Calculated properties

compound	space group	system	method	remark	result
beta-N4Si3	-	carbon–germanium complex (C_Si–Ge_Si), net spin 0 μB at charge -2 and 1 μB at charge -3, in a metastable form at charge -2	HISS	one charge is never the lowest (negative U); such values missed their lab check	E_rel (q = -2, from the q = -3 geometry) 1.82 eV
gaseous cyclohexanone	-	-	binary-encounter-Bethe (BEB) theory on G0W0 levels//ωB97X-D3(BJ)	not checked against measurements	incident electron energy at maximum ionization cross section 78 eV
gas-phase dissociative ionization e⁻ + YCp2(SiH3) → YCp2 + SiH3⁺ + 2 e⁻	-	-	ωB97M-V//ωB97X-D3(BJ)	not checked against measurements	0 K thermochemical limit for the reaction 10.89 eV
wurtzite GaN	P63mc	calcium–lithium complex (Ca_Ga–Li_i), charge 0, atom: Ca with 4 N at 2.22 to 2.24 Å, part of the defect	HSE06 ΔSCF on r2SCAN geometries	such values missed their lab check, which had only other elements	ΔEB(Ca 2p) relative to Ca_Ga (q = -1) 0.42 eV
(101) surface of α-cristobalite SiO2 with a single-silanol density of 4.9 nm⁻²	-	etch step (*O)SiF2(CH3) + HF(g) + NH3(g) → *OH + NH3(g) + SiF3(CH3)(g) (HF breaking the last Si-O back bond, with NH3 as the proton's relay), 1.63 nm² cell	RPBE//r2SCAN+rVV10	r2SCAN+rVV10 missed its lab check on barriers; a barrierless path may exist; a higher saddle may lie on the way; a proton is already shared or passed in the adsorbed state; the saddle covers only a later part of the step	activation energy Ea with respect to the adsorbed reactant state 0.80 eV; overall Ea (max. rise from any state to a later one, incl. desorption) 0.80 eV
bare rutile SnO2(110)	-	ordered monolayer of the thiol C6H5F9S (R-SH → RS* + H*, R = 1H,1H,2H,2H-perfluorohexyl, H* on a surface anion), 1.86 molecules per nm², 2 per cell	rev-vdW-DF2	this kind of calculation missed its lab check; sensitive to the slab's thickness; such tilts were far too large	average tilt of the tails away from the perpendicular to the surface 64 degrees
a free-standing (0001) film of 7 cation layers cut from wurtzite (P63mc) ZnO	-	2×2 cell, with 2 × (OH⁻ added on the positive face and H⁺ added on the negative face), doped with 1 Mg for Zn per 36 Å² cell, dopants in the outermost cation layer at the polarization's positive face	r2SCAN+rVV10	not checked against measurements; sensitive to the arrangement of H; the k-mesh can miss a band edge	surface ionization energy at the positive end of the polarization 4.17 eV; ionization energy (IE) at the face with negative polarization charge 4.71 eV; EA (positive polar face) 2.89 eV; EA (negative polar face) 3.42 eV; theoretical band gap Eg (counting any surface states) 1.3 eV
pristine Si0.5Ge0.5(100) with buckled dimers in a p(2×2) arrangement	-	Si atom (in F3Si; bonded to 3 F, and to Ge of the surface) of reacted SiF4 (split into F3Si (on Ge) and F (on Si)), coverage 0.82 per nm²	HSE06 ΔSCF on r2SCAN+rVV10 geometries	not checked against measurements; one random arrangement of the alloy; other products may be lower	XPS chemical shift of Si 2p3/2 vs. Si bonded to 4 F in SiF4(g) -4.08 eV
non-crystalline In-Zn oxide of metal composition In:Zn = 1:1	-	O atom (bonded to 2 In and 2 Zn; 3.61 Å from the defect) at interstitial H (charge +1; as a hydroxyl; nearest metals In at 2.6 Å, Zn at 2.6 Å, In at 2.6 Å, In at 2.7 Å and In at 3.2 Å)	LAK on r2SCAN geometries	such values missed their lab check; a learned potential made the glass	¹⁷O quadrupole coupling constant (C_Q) 2.75 MHz
amorphous 1:4:1 indium-gallium-zinc oxide	-	Ga atom (bonded to 5 O; 2.41 Å from the defect) at interstitial H (charge -1; as a hydroxyl; nearest metals Ga at 2.4 Å, Ga at 2.6 Å, Zn at 2.7 Å, Ga at 2.8 Å and In at 3.0 Å)	r²SCAN	such values missed their lab check; a learned potential made the glass; it may ionize in a larger cell; metals trap two of the electrons, and in HSE06 such forms are almost never as stable as charge +1	C_Q(⁷¹Ga) -13.3 MHz; quadrupole asymmetry parameter η 0.48
gas-phase ligand-exchange reaction ZrH3Cl + BH3 → ZrH4 + BH2Cl	-	-	ωB97M-V//ωB97X-D3(BJ)	not checked against measurements	enthalpy of reaction at 298 K 122.9 kJ mol⁻¹; Gibbs free energy of the products relative to the reactants at 100 °C and 1 bar 123.4 kJ mol⁻¹; Gibbs free energy of the products relative to the reactants at 200 °C and 1 bar 123.6 kJ mol⁻¹; Gibbs free energy of the products relative to the reactants at 300 °C and 1 bar 123.8 kJ mol⁻¹; Gibbs free energy of the products relative to the reactants at 400 °C and 1 bar 124.1 kJ mol⁻¹
β-Ga2O3	C2/m	interstitial Fe, charge +1, 3 unpaired electrons	r2SCAN + T-matrix	not checked against measurements; the defect's scattering is probably a little low; a charged defect's resonance can depend on the cell's size; leaves out scattering by the defect's spin or reorientation; rough, as an atom is too loosely held to be harmonic	lowest resonance frequency in phonon scattering from the phase shifts, including broad resonances 1.2 THz
a regular Hf-O bond near the interface of amorphous HfO2 on monolayer WS2	-	2.2 Å into the amorphous HfO2 from interface 1, total charge 0, reaction: Hf-O + HF → Hf-F + H-O	RPBE	one path at one site in one model; a doubtful saddle; no saddle lies above both ends; not checked against measurements	ETS − E(site⁰) − E(HF, gas) 1.15 eV
α-OSn	P4/nmm	sodium–hydrogen complex (Na_Sn–H_i), charge 0, C1 symmetry, local vibrational mode: the 3rd highest of 3, a bend or wag of H across its bond to O	RPBE at r2SCAN's lattice	-	harmonic frequency ω 744 cm-1
amorphous In-Ga-Zn oxide (In:Ga:Zn = 2:1:3)	-	O atom (bonded to 3 In and 2 Zn; 2.71 Å from the defect) at an O vacancy (charge 0; the missing O was bonded to 1 In and 3 Zn; nearest metals In at 1.4 Å, Zn at 1.9 Å, Zn at 2.0 Å, Zn at 2.2 Å and Zn at 3.2 Å)	LAK on r2SCAN geometries	such values missed their lab check; a learned potential made the glass	¹⁷O quadrupole coupling constant (C_Q) -2.10 MHz
SiH3Cl adsorbed on Si-terminated IrSi(011) (axes b < a < c) precovered with 2.5 CH2CHCH2 per nm²	-	1.57 nm² cell	optB88-vdW//rev-vdW-DF2	the same calculation in rev-vdW-DF2 missed its lab check on clean surfaces	adsorption energy ΔE_ads (exothermic negative) -0.41 eV
SiCl4 adsorbed on the CH3-precovered, Si-terminated C54-TiSi2(111) surface (8.8 CH3/nm²)	-	1.36 nm² cell	r2SCAN+rVV10//rev-vdW-DF2	the same calculation in rev-vdW-DF2 missed its lab check on clean surfaces; the surface itself rearranges; may include a further rebuilding of the surface	adsorption energy ΔE_ads (exothermic negative) -0.37 eV; shift in adsorption energy vs. the clean surface (positive if weaker) 0.02 eV
ordered Hf0.5Zr0.5O2	Pc	tungsten–hydrogen complex (W_Hf–H_i), polar orthorhombic phase, Hf and Zr in alternate (001) planes, charge 0, spin 1/2, about C1 symmetry, nucleus: O with 1 Hf at 2.10 Å, 1 H at 2.11 Å, 2 Zr at 2.15 to 2.26 Å and 1 W at 2.22 Å, 2.22 Å from the atom with the most spin	r2SCAN on HSE06 geometries	-	eQV_zz/h at the ¹⁷O nucleus -3.48 MHz; N↑ − N↓ in the atom's Voronoi cell 0.016 electrons
diamond-cubic Ge	Fd-3m	vacancy–fluorine complex (V_Ge–F_i), in its lowest form at each charge	HSE06	it may have changed its form	E_f(ε) − E_f(0) for charge state q = +1 with EF at the VBM, biaxial strain ε = -2% in the (001) plane, most favorable orientation -252 meV
amorphous 5:1:6 indium-gallium-zinc oxide	-	O atom (bonded to 2 In and 2 Zn; 3.03 Å from the defect) at an O vacancy with one H 3.7 Å away (charge -1; as H on metal; the missing O was bonded to 2 In and 2 Zn; the metals nearest to the vacant site are Zn at 1.8 Å, In at 2.0 Å, Zn at 2.3 Å, In at 2.7 Å and In at 3.4 Å)	r²SCAN	not checked against measurements; a learned potential made the glass; it may ionize in a larger cell; metals trap two of the electrons, and in HSE06 such forms are almost never as stable as charge +1; without the cell's charged background, about 0.2 eV higher per unit of positive charge; with the core hole its sign may differ	initial-state chemical shift of the O 1s binding energy from its mean in the defect-free film 0.26 eV; change in the atom's initial-state O 1s binding energy on introducing the defect -0.06 eV
a 2-atom Re cluster on bare rutile TiO2(110)	-	lowest form found, unreacted with the surface	rev-vdW-DF2	the same calculation in r2SCAN+rVV10 missed its lab check; depends on the slab's thickness	ΔE per atom relative to bulk metal 3.52 eV; binding energy per atom relative to free atoms (positive = bound) 4.56 eV
bare Ru(0001) surface	-	surface Ru atom (bonded to 9 Ru, and to C and Hf of the adsorbate; 0.1 Å above the adsorbate-free surface's top heavy atom) beside intact adsorbed HfCp2Cl2, coverage 0.99 per nm²	r2SCAN+rVV10	partly dissociated, with a bond stretched by over 18%	shortest Ru-Ru bond distance 2.63 Å; longest Ru–Ru bond 2.76 Å; Ru–C bond length to the adsorbate 2.21 Å; Ru–Hf bond length to the adsorbate 3.01 Å
gas-phase TS for protolytic formation of Ga(C2H5)2(PH2) from Ga(C2H5)3 and PH3 with release of C2H6	-	singlet path	ωB97X-D3(BJ)	-	length of the forming H–C bond 1.56 Å; H–C Mayer bond order (forming bond) 0.27
N2* → 2 N* on Rh(100)	-	-	harmonic transition-state theory on r2SCAN+rVV10//rev-vdW-DF2	the same calculation in rev-vdW-DF2 missed its lab check on barriers	log10 of the forward rate constant in s⁻¹ at 200 °C -2.2; log10 of the forward rate constant in s⁻¹ at 300 °C 0.5; log10 of the forward rate constant in s⁻¹ at 400 °C 2.4; log10 of the reverse reaction rate per site in s⁻¹ at unit coverages and 300 °C -4.5; log10 of the fraction of gas-phase collisions with the surface that lead to reaction at 300 °C -8.2
Al3Ni2	P-3m1	argon hopping between interstitial positions, at the highest saddle for diffusion in three dimensions, Ar next to 4 Al and 3 Ni, host Ni/Al displaced off the lattice sites	r²SCAN	rough, from a coarse k-mesh	relaxation volume 22.1 Å³
the reaction ZrCp2Cl2* + SiCl3* → ZrCp2Cl* + SiCl4* on Si-terminated ZrSi2(021) (axes c < a < b)	-	-	harmonic transition-state theory on RPBE//rev-vdW-DF2	-	log10(kf/s⁻¹) at 200 °C, per site at unit coverages -3.5; log10(kf/s⁻¹) at 300 °C, per site at unit coverages -0.8; log10(kf/s⁻¹) at 400 °C, per site at unit coverages 1.1
wurtzite AlN	-	carbon–hydrogen complex (C_N–H_i), charge +4, C1 symmetry, local vibrational mode: the 2nd highest of 4, a bend or wag of H across its bond to C	r²SCAN	the structure may be metastable in r2SCAN	harmonic frequency ω 1344 cm-1; harmonic frequency with ¹³C substituted for ¹²C at the defect C atom 1341 cm-1; harmonic wavenumber after ¹⁴N → ¹⁵N isotope substitution at an N site 1.50 Å from the defect C atom 1342 cm-1
substrate-free HfO2 film with a thickness of 6 cation layers, cut parallel to the (100) plane of the polar Pca21 crystal	-	polar axis c, 1×2 cell, bare, doped with 1 Si for Hf per 51 Å² cell, dopants in the outermost cation layer	PBEsol on r2SCAN+rVV10 geometries	the same calculation in r2SCAN+rVV10 missed its lab check; the doped film is only metastable; includes the doped film's leaving its phase with the dopants in the middle	energy change on moving Si from the middle of the film to this site (negative if favorable) -0.135 eV per Si
BCl3 adsorbate on bixbyite In2O3(111) bearing 10.1 F per nm² from fluorination	-	coverage 0.56 per nm², intact	RPBE-D3//r2SCAN+rVV10	not checked against measurements; one of several forms of this termination; a bond of the surface opens	adsorbate binding energy Eb (more negative = stronger binding) -1.10 eV
Si27C18O45H54 model of porous organosilicate glass (SiCOH) with two methyls for every three silicon atoms	-	reaction Si-O + CH3OH → Si-OCH3 + H-O of one molecule with one Si-O bond, at one 1.61 Å bond picked as typical, with the attacked Si bonded to 4 O, and the leaving O to 2 Si at an angle of 143° to the bond, at the transition state	r2SCAN+rVV10	the glass is a bond-switching model; the highest of 2 saddles	Bader atomic charge Q of the attacked silicon centre 3.26 e; Bader charge on the leaving O atom -1.44 e; Bader charge on the O atom of the molecule -1.38 e; transferred-H Bader charge 0.64 e
1L Al2S2Se (α-In2Se3 prototype, bottom→top S-Al-S-Al-Se)	-	relaxed from a polar start, fourfold metal below and sixfold above	HSE06 on r2SCAN+rVV10 geometries	not checked against measurements	2D sheet polarization normal to the plane (positive toward the top) -19.39 pC/m; electrostatic potential difference (top vacuum minus bottom vacuum) -2.190 V
zinc-blende GaAs	F-43m	Cu on Ga's site next to Te on As's site, charge -1	r²SCAN	such values missed their lab check; one k-point can split like atoms by about 0.3 eV	initial-state As 3d BE shift vs. the perfect crystal (avg. of 3 atoms, 3.0 Å from defect center) -0.70 eV